- amorphous Al2O3 surface bearing 7.2 OH groups per nm², MoO2Cl2 adsorbed on a full inhibitor layer of pyrrole (bound by pyrrole + OH* → C4H4N* + H2O; 2.7 per nm²), cell footprint 1.11 nm²: transition-state theory on HSE06-D3(BJ)//r2SCAN+rVV10 (remark: not checked against measurements; one patch of a glass that a learned potential made; the slab has a lower form; with estimated vibrations) Arrhenius activation energy for molecular desorption (400 °C) 1.04 eV, 250 °C rate constant for desorption as the intact molecule, as log10(k/s⁻¹) 7.6, 400 °C rate constant for desorption as the intact molecule, as log10(k/s⁻¹) 9.9, 550 °C rate constant for desorption as the intact molecule, as log10(k/s⁻¹) 11.3